Simulation summary

compound; symmetry; theory; result
Cu9O8(O2); No. 2; r2SCAN+U+rVV10; "shear modulus G 32 GPa; E-modulus 88 GPa"
GeNb2O6; No. 9; HSE06; "calculated min. direct gap 2.76 eV; calculated electronic band gap Eg with SOC included 2.71 eV"